Computed values

[DD-RSH-CAM with spin-orbit coupling] RbCaBi in P4/nmm: calculated smallest vertical gap relative to the band gap Eg, both from DD-RSH-CAM = 0.06 eV
[r²SCAN] β-tantalum oxynitride in No. 14: εs = 25.2
[r²SCAN] lanthanum tantalum oxynitride in No. 26: atomic volume = 13.3 Å³/atom
[HSE] potassium bromate in No. 160: net magnetic moment μ = 0.00 μB per atom
[r²SCAN] PbNb2O6 in P21/c: net magnetic moment μ = 0.00 μB per atom
[HSE] CaAu2Cl4 in No. 140: εs = 6.9
[r²SCAN] CaB2C2 in No. 127: net magnetic moment μ = 0.00 μB per atom
[r²SCAN+rVV10] YBC in No. 63: formation enthalpy = -0.58 eV per atom